PBE+U+D3(BJ) predicts that Na2CuGe2O6 (P21/c, monoclinic) has a net magnetic moment μ of 0.09 μ_B/atom.
DFT (PBE) predicts that NaNdZr2O6 (Fm-3m, cubic) (pressure: 20 GPa) has a net magnetic moment μ of 0.30 μ_B/atom.
DFT (PBEsol) gives MgFeO3 (R-3, rhombohedral) (-2% uniaxial deformation along [0001]) a net magnetic moment μ of 0.40 μ_B/atom.
r2SCAN meta-GGA predicts that RuIrCo2 (C2/m) (+1.6% uniaxial strain along [010]) has a net magnetic moment μ of 1.36 μ_B/atom.
DFT (PBE) gives FeNi3B4 (Cm, monoclinic) a net magnetic moment μ of 0.06 μ_B/atom.
PBE+U predicts that Cs6Gd4Hg12Tl (Immm, orthorhombic) has a net magnetic moment μ of 0.00 μ_B/atom.
optB88-vdW gives CuTlO2 (R-3m, rhombohedral) (pressure: 6 GPa) a net magnetic moment μ of 0.00 μ_B/atom.
As measured, Fe3Co (phase not stated) has a saturation moment per atom of 2.5 μB (approximate peak value of Fe-Co alloys near this composition). DFT-LDA predicts that Fe3Co (Cmmm, orthorhombic) has a net magnetic moment μ of 2.15 μ_B/atom.
PBE+U predicts that HgCo3OF6 (Cmc21, orthorhombic) has a net magnetic moment μ of 0.00 μ_B/atom.
RPBE predicts that MnFeCo2Ni4 (P-4m2, tetragonal) (cell parameters taken from MnFeNi4Pt2) has a net magnetic moment μ of 1.53 μ_B/atom.
DFT (PBE) predicts that RbZrFeAs2 (I-4m2) (spins ferromagnetic) has a net magnetic moment μ of 0.60 μ_B/atom.
PBE+U predicts that Rb4Mg3NiF12 (Cmmm, orthorhombic) has a net magnetic moment μ of 0.10 μ_B/atom.
DFT (PBE) gives CoAg2Al3 (P3m1, trigonal) (-3% [1-100] uniaxial strain, lateral dimensions fixed) a net magnetic moment μ of 0.09 μ_B/atom.
PBE+U predicts that VMn4CdO8 (C2, monoclinic) has a net magnetic moment μ of 0.00 μ_B/atom.
PBE+U gives KCrAs2O7 (C2, monoclinic) a net magnetic moment μ of 0.27 μ_B/atom.
PBE+U gives GdCoGe (Pnma, orthorhombic) a net magnetic moment μ of 2.35 μ_B/atom.